Simulation summary

r²SCAN run on L21 InPd2Gd finished: Fermi-level density of states = 0.52 per eV per atom
r²SCAN run on Al4Cu4Sr3 in I-43m finished: Fermi-level density of states = 0.97 per eV per atom